DFT results

crystal & case & functional & remark & result \\
\hline
TiN(111) with a complete O monolayer at the would-be N positions and 1/3 ML of H bound to O & surface Ti atom (bonded to 3 O, and to F of the adsorbate; 0.6 Å above the adsorbate-free surface's top heavy atom) beside adsorbed atomic F, at a coverage of 1.08/nm² & RPBE ΔSCF on r2SCAN+rVV10 geometries & its lab check passed, but had no case like this; an idealized termination; a bond of the surface opens & Ti 2p3/2 binding energy shift relative to the substrate peak 1.17 eV \\
pristine C54 TiSi2(001) & surface Ti atom (bonded to 2 H and 8 Si, and to B of the adsorbate; level with the adsorbate-free surface's top heavy atom) beside intact adsorbed B2H6, at a coverage of 0.64/nm² & r2SCAN ΔSCF on r2SCAN+rVV10 geometries & its lab check passed, but had no case like this; the thin slab distorts; the surface is metastable, as it has a lower form; at best metastable, as a reacted form is lower & Ti 2p3/2 binding energy shift relative to the substrate peak 0.45 eV; Ti 2p3/2 BE shift from the substrate line (initial-state part only) 0.80 eV; final-state term of ΔEB(Ti 2p3/2) relative to the substrate peak -0.35 eV \\
clean anatase TiO2(101) surface & surface Ti atom (bonded to 5 O, and to Cl of the adsorbate; 0.7 Å below the adsorbate-free surface's top heavy atom) beside intact adsorbed MoO2Cl2, at a coverage of 0.86/nm² & r2SCAN ΔSCF on r2SCAN+rVV10 geometries & its lab check passed, but had no case like this; partly dissociated, with a bond stretched by over 18%; less sure for a transition metal in a compound & Ti 2p3/2 binding energy shift relative to the substrate peak 0.15 eV; Ti 2p3/2 BE shift from the substrate line (initial-state part only) 0.19 eV; final-state term of ΔEB(Ti 2p3/2) relative to the substrate peak -0.04 eV \\
NH2/NH-terminated β-Si3N4(0001) with 6.0 NH2 nm⁻² and 6.0 NH nm⁻² & Ti atom (in C9H21O3Ti; bonded to 3 O, and to N of the surface) of the adsorbed product of the step N-H* + Ti(OiPr)4 → N-Ti(OiPr)3* + iPrOH, at a coverage of 0.67/nm² & PBEsol ΔSCF on r2SCAN+rVV10 geometries & not checked against measurements; the product may have lower forms; less sure, as electrons probably drifted into a level that the hole pulls down; less sure for a transition metal in a compound & core-level Ti 2p3/2 binding-energy shift (relative to Ti bonded to 4 O in gaseous Ti(OiPr)4) -1.42 eV \\